Computed values

Q: What does PBEsol give for W₂GeSi₃(010) (space group Amm2) (thickness t = 6.9 Å)?
A: The density of states within about 0.2 eV of the Fermi level is 0.653 states/eV per atom.

Task: estimate the PBEsol result for the (010) surface of MoP2 (space group Cmc21) (22.3 Å film).
Answer: density of states within about 0.2 eV of the Fermi level 0.220 states/eV per atom

Q: What does r2SCAN give for ScSrSi₄(100) (space group I4̄m2) (thickness t = 6.3 Å) (remark: doubtful)?
A: The density of states within about 0.2 eV of the Fermi level is 0.427 states/eV per atom.

Q: What does WC give for AgCa(001) (space group Cmcm) (thickness t = 11.7 Å)?
A: The density of states within about 0.2 eV of the Fermi level is 0.686 states/eV per atom.

Task: estimate the PBE result for MgLi₄(100) (space group C2/m) (thickness t = 13.7 Å).
Answer: density of states within about 0.2 eV of the Fermi level 0.540 states/eV per atom

Task: estimate the LDA result for a 2D sheet of Zr₂SSe₂Te (space group Pm) (2L) (remark: doubtful).
Answer: density of states within about 0.2 eV of the Fermi level 0.140 states/eV per atom

Q: What does BLYP give for Ni₂RuSi₆ (space group P3̄m1)?
A: The density of states within about 0.2 eV of the Fermi level is 0.251 states/eV per atom.

Task: estimate the PBEsol result for orthorhombic copper germanium selenide(100) (thickness t = 7.9 Å).
Answer: density of states within about 0.2 eV of the Fermi level 0.169 states/eV per atom

Task: estimate the r2SCAN result for a (110)-cut slab of BiNa (≈12-Å-thick layer, film plane {100} in the underlying cubic frame, outermost Na exchanged for Ag) (remark: doubtful).
Answer: density of states within about 0.2 eV of the Fermi level 0.526 states/eV per atom

Q: What does PBEsol give for Mo₂TaNb(110) (space group Fm3̄m) (thickness t = 4.5 Å)?
A: The density of states within about 0.2 eV of the Fermi level is 1.403 states/eV per atom.

Q: What does PBEsol give for Ni₃FeB₄(010) (space group Amm2) (thickness t = 5.7 Å)?
A: The density of states within about 0.2 eV of the Fermi level is 0.500 states/eV per atom, the spin polarisation near the Fermi level is -2.46 % and the largest spin moment on one atom is 1.427 μB.

Task: estimate the PBE result for Al₄CuRu (space group P4/mmm).
Answer: density of states within about 0.2 eV of the Fermi level 0.482 states/eV per atom